Computed values

crystal  case  method  remark  change in electron Schottky barrier height on polarization reversal (P away from minus toward the electrode) [eV]
Mo/o-Hf0.5Zr0.5O2/Mo stack in short circuit ((001)-oriented Pca2_1 film, (110)-oriented metal)  8 cation planes thick, ordered alloy, bcc Mo strained to fit the film, abrupt single-domain model, polarization counted from cubic fluorite, with Ta in place of all the outermost cations and 1/2 O added for each outermost cation at its top interface, at the top electrode  PBEsol on r²SCAN+rVV10 geometries  the same calculation in r2SCAN+rVV10 missed its lab check; includes any change in the interface's bonding  0.71
W/o-Hf0.5Zr0.5O2/W stack in short circuit ((001)-oriented Pca2_1 film, (110)-oriented metal)  8 cation planes thick, ordered alloy, bcc W strained to fit the film, abrupt single-domain model, polarization counted from cubic fluorite, with W in place of all the outermost cations and 1 O added for each outermost cation at its top interface, at the top electrode  TASK on r²SCAN+rVV10 geometries  the same calculation in r2SCAN+rVV10 missed its lab check; includes any change in the interface's bonding  0.95
a shorted capacitor of tetragonal (P4mm) PbTiO3 (001) between Pt(001) electrodes  25 cation planes thick, ending in TiO2, fcc Pt strained to fit the film, abrupt single-domain model  PBEsol on r²SCAN+rVV10 geometries  the same calculation in r2SCAN+rVV10 missed its lab check; a band edge may be pinned at the Fermi level; includes any change in the interface's bonding  0.44
Ru/o-Hf0.5Zr0.5O2/Ru stack in short circuit ((111)-oriented Pca2_1 film, (0001)-oriented metal)  6 cation planes thick, ordered alloy, hcp Ru strained to fit the film, abrupt single-domain model, polarization counted from cubic fluorite, with Y in place of all the outermost cations and 1/2 O removed for each outermost cation at its top interface, at the bottom electrode  PBEsol with a finer k-mesh on r²SCAN+rVV10 geometries  the same calculation in r2SCAN+rVV10 missed its lab check; includes any change in the interface's bonding  -0.20
Al(111)/wz-Al0.67Sc0.33N(0001)/Al(111) heterostructure under short-circuit conditions  8 cation planes thick, ordered alloy with zigzag chains of the rarer cation, fcc Al strained to fit the film, abrupt single-domain model, with 1/3 N removed and 1/3 O added for each outermost cation at its top interface, at the top electrode  LDA on r²SCAN+rVV10 geometries  the same calculation in r2SCAN+rVV10 missed its lab check; an electrode reconstructed; a band edge may be pinned at the Fermi level; includes any change in the interface's bonding  0.37
P4mm PbTiO3(001) ferroelectric capacitor with SrO-terminated SrRuO3(001) top and bottom electrodes in short circuit  17 cation planes thick, ending in TiO2, cubic perovskite SrRuO3 strained to fit the film, abrupt single-domain model, with Sn in place of all the outermost cations at its top interface, at the top electrode  PBEsol on r²SCAN+rVV10 geometries  the same calculation in r2SCAN+rVV10 missed its lab check; sensitive to spin; a band edge is near the Fermi level in r2SCAN+rVV10, so carriers may spill into the film; carriers spilled into the film in r2SCAN+rVV10, so barriers and fields reflect a pinned band edge, not the interface; includes any change in the interface's bonding  1.16
P4mm BaTiO3(001) ferroelectric capacitor with RuO2-terminated SrRuO3(001) top and bottom electrodes in short circuit  single-domain BaO-terminated slab at -3% biaxial misfit strain, 17 cation layers thick, cubic perovskite SrRuO3 constrained to the slab's in-plane lattice, abrupt contacts  PBEsol on r²SCAN+rVV10 geometries  the same calculation in r2SCAN+rVV10 missed its lab check; sensitive to the k-mesh; sensitive to spin; carriers spilled into the film in r2SCAN+rVV10, so barriers and fields reflect a pinned band edge, not the interface; includes any change in the interface's bonding  1.24